DFT results

rutile SnO₂, C dopant on an O site, orthorhombic C_2v center, charge q = -1 | HSE06 at r²SCAN's lattice | ⟨d(C–Sn)⟩ over 3 Sn neighbors of the defect C 2.071 angstrom